DFT results

| Compound | Space group | Case | Functional | Remark | Result |
|---|---|---|---|---|---|
| Rb<sub>2</sub>ZnAsH(010) slab | P2<sub>1</sub>/m | 8.4 Å thick | HSE12s | - | calculated energy band gap 1.4 eV |
| lithium superoxide (LiO<sub>2</sub>) | Pbca | (001) slab, 11.0 Å thick | r²SCAN | - | conduction band minimum below the vacuum level 4.6 eV |
| Sr-Mg-Pd compound SrMgPd<sub>2</sub> | R-3m | - | GGA-PBEsol | - | mean density of states in a window of roughly ±0.2 eV centred on E<sub>F</sub> 0.406 states/eV per atom; Fermi velocity averaged over the Fermi surface 5.955 10⁵ m/s |
| Mg-Zn-In compound Mg<sub>5</sub>ZnIn<sub>2</sub> | C2/m | - | HSE | - | mean density of states in a window of roughly ±0.4 eV centred on E<sub>F</sub> 0.334 states/eV per atom |
| Ti-Nb-Bi compound Ti<sub>6</sub>NbBi | Amm2 | neutral Ti monovacancy (site 2 of 4), supercell of 32 atoms | r²SCAN | - | mean density of states in a window of roughly ±0.4 eV centred on E<sub>F</sub> 1.117 states/eV per atom |
| wolframite-type ScTaO4 | P2/c | Br substituting for O (next to 2 Sc and 1 Ta), 1 in 16 | optB88-vdW | doubtful: it includes the strain energy of another functional's geometry | substitutional energy 6.1 eV |
| γ-pentaniobium trisilicide | - | substitutional Co on the Si site, 1 in every 12 substituted | optB88-vdW | - | mean density of states in a window of roughly ±0.4 eV centred on E<sub>F</sub> 0.727 states/eV per atom |
| Nb<sub>4</sub>Se<sub>7</sub>S | P3m1 | - | GFN1-xTB (tight binding) | doubtful: it relaxed to a cell whose proportions differ from the given one's by over 8% | mean density of states in a window of roughly ±0.4 eV centred on E<sub>F</sub> 1.052 states/eV per atom; alloy formation enthalpy from the P-3m1 parent compounds NbSe<sub>2</sub> and NbS<sub>2</sub> -34.11 meV atom⁻¹ |